Computed values

HSE06 on r2SCAN geometries run on InGaZnO4 (amorphous, low density, 5.24 g/cm³), O atom (bonded to 1 In, 2 Ga and 1 Zn at 1.89 to 2.31 Å), defect-free quenched configuration #5 (remark: such values missed their lab check; a learned potential made the glass) finished: ¹⁷O NMR quadrupolar coupling parameter C_Q = 2.84 MHz
rev-vdW-DF2//r2SCAN+rVV10 run on SiCl4 adsorbed on α-quartz SiO2(0001) with 9.7 geminal silanols per nm², coverage 0.70 per nm², intact (remark: the same calculation in r2SCAN+rVV10 missed its lab check) finished: adsorption energy E_ads (negative = exothermic) = -0.30 eV